First-principles data

formula, system, method, remark, equivalent sphere diameter below which it is more stable than the monoclinic (P21/c) phase (at that phase's density) [nm]
Wulff-shaped particle of cubic P-43m ZrO2, "bare, from bulk and surface energies alone", r2SCAN on r2SCAN+rVV10 geometries, the same calculation in r2SCAN+rVV10 missed its lab check; rests on films that keep their phase only while their symmetry is held; rough under about 2 nm, 1.0